Zr₅CSb₃ in Pnma
functional: r²SCAN
V/N: 21.9 A^3/atom

BaC₆ in P6₃/mmc, (0001) surface, same facet, different termination
functional: r2SCAN+rVV10
work function: 2.57 eV

HfGe in Pnma, (110) surface
functional: r²SCAN
work function: 3.74 eV

rhodium(III) phosphate (RhPO₄) in Cmcm, (112) surface
functional: r²SCAN
work function: 7.06 eV

Be9Zn3As4Te6 in C222, neutral Te vacancy, Te-rich
functional: HSE
formation energy: 4.56 eV

Cd₂Zr₃B₄ in P-3m1, face: (0 0 1)
functional: r2SCAN+rVV10
weighted surface energy γ̄ (Wulff shape): 1.82 J m⁻²
Wulff area ratio A_{hkl}/A_total for the dominant form: 40 %
ECS flatness: 1.84
elongation of the crystal's equilibrium form: 1
equilibrium crystal shape (ECS) sphericity Ψ: 0.88
5 nm particle formation energy: -0.532 eV atom⁻¹

NdCaCsTe₃ in Pmmn, (010) surface
functional: r2SCAN+rVV10
remark: about 2.3 eV more on a face of like energy; 4f levels left out
E_vac − E_VBM (semilocal DFT): 1.98 eV
electron affinity (semilocal DFT): 0.49 eV

Bi12MoSb11Te35S in P1
functional: r2SCAN+rVV10
formation enthalpy: -0.19 eV atom⁻¹

LaYbYHfSe6 in R3
functional: r²SCAN
V/N: 28.5 A^3/atom

CsGaSe2 in C2/c, start: r²SCAN
functional: G0W0 from r2SCAN
min. Eg^dir (G0W0, r2SCAN start): 4.32 eV
r2SCAN-based G0W0 direct–fundamental gap difference: 0.02 eV

Th₇GdLaPb₇Cl₄₈ in P1
functional: HSE
calculated energy band gap: 4.74 eV

AlCo₁₀B₃ in Fm-3m
functional: r²SCAN
shear modulus μ: 82 GPa
E-modulus: 220 GPa